Calculated properties

- SiC (F-43m), interstitial sodium at a (110) antiphase domain boundary, after shear displacement parallel to the boundary plane, starting from the ideal structure, defect charge q = +1: DFT (r2SCAN) nearest-neighbour distance of Na at the lowest-energy site in the fault 2.049 Å, d_NN(Na) far from the fault 1.987 Å
- interstitial Na atom in hydrogenated amorphous silicon containing 10 at.% hydrogen, net charge +1, mean of per-cell minimum-energy sites: DFT (r2SCAN) (remark: this method missed its lab check; a learned potential made the glass) shortest Na–X distance (X = any atom) 2.28 Å
- an extra Na atom in amorphous TiO2, charge +1, mean over cells' lowest sites: DFT (r2SCAN) (remark: this method missed its lab check; a learned potential made the glass) shortest Na–X distance (X = any atom) 2.24 Å
- an extra Na atom in amorphous Si4O5N2, charge +1, mean over cells' lowest sites: DFT (r2SCAN) (remark: this method missed its lab check; a learned potential made the glass) shortest Na–X distance (X = any atom) 2.49 Å
- GaN (P63mc), Na on Ga's site at the threading mixed (a+c) dislocation, Burgers vector 1/3⟨11-23⟩, line along [0001], glide plane (1-100), lowest core structure found, one defect per 10.4 Å of line: DFT (r2SCAN) d_min(Na–X) in bulk, X = any neighboring atom, charge state -2 2.2 Å, net charge on the sodium atom from Löwdin population analysis, for the bulk defect with total charge -2 0.80 e
- low-density a-SiO2 with one extra Na atom, net charge +1, mean of per-cell minimum-energy sites: DFT (r2SCAN) (remark: this method missed its lab check; the glass is a bond-switching model) shortest Na–X distance (X = any atom) 2.38 Å
- an extra Na atom in amorphous SrTiO3, charge +1, mean over cells' lowest sites: DFT (r2SCAN) (remark: this method missed its lab check; a learned potential made the glass) shortest Na–X distance (X = any atom) 2.29 Å
- amorphous Nb2O5 with one added Na atom, net charge +1, mean of per-cell minimum-energy sites: DFT (r2SCAN) (remark: this method missed its lab check; a learned potential made the glass) shortest Na–X distance (X = any atom) 2.26 Å
- amorphous TiSi2O6 with one added Na atom, net charge +1, mean of per-cell minimum-energy sites: DFT (r2SCAN) (remark: this method missed its lab check; a learned potential made the glass) shortest Na–X distance (X = any atom) 2.41 Å
- interstitial Na in organosilicate glass (SiCOH), CH3/Si = 1/3, net charge 0, mean of per-cell minimum-energy sites: DFT (r2SCAN) (remark: this method missed its lab check; the glass is a bond-switching model) shortest Na–X distance (X = any atom) 2.48 Å
- an extra Na atom in amorphous silicon oxycarbide with 9% C and no H, charge +1, mean over cells' lowest sites: DFT (r2SCAN) (remark: this method missed its lab check; the glass is a bond-switching model) shortest Na–X distance (X = any atom) 2.41 Å